DFT results

With SCAN, we obtain for Ti2VC2N (I4mm) a theoretical VBM–CBM gap of 0.00 eV. With GW (G0W0 from PBE), we obtain for trigonal Mg<sub>3</sub>SeTe<sub>2</sub> (P3m1, #156) a theoretical VBM–CBM gap of 3.09 eV. Calculations on tetragonal In<sub>3</sub>AsSb<sub>2</sub> (I-4m2, #119) (+0.75% (001) biaxial strain) with GGA-PBEsol yield a theoretical VBM–CBM gap of 0.00 eV. With DFT-LDA, we obtain for antifluorite lithium sulfide (Fm-3m, #225) (+3.6% (110) biaxial strain) a theoretical VBM–CBM gap of 2.98 eV.